DFT results

* Pt3SSeTe4 (space group R3): SCAN+rVV10 ΔEf -0.50 eV atom⁻¹
* NbCoNiSi2 (space group I-4m2): RPA@PBEsol (remark: doubtful: it includes the strain energy of another functional's geometry) ΔEf -0.46 eV atom⁻¹
* CuAu3Ag8 (space group C2/m): SOGGA ΔEf -0.02 eV atom⁻¹
* NiPt7 (space group Fm-3m): LAK (remark: doubtful: it includes the strain energy of another functional's geometry) ΔEf -0.06 eV atom⁻¹
* AlKS2 (space group R-3m): PBEsol ΔEf -1.22 eV atom⁻¹
* Al3GaSb4 (space group Pmm2): LDA ΔEf -0.18 eV atom⁻¹
* CoIrTa (space group P6_3/mmc): HSE06 ΔEf -0.35 eV atom⁻¹
* AgCuSn (space group P4/nmm): PET-OMat-S (machine-learned potential) ΔEf 0.11 eV atom⁻¹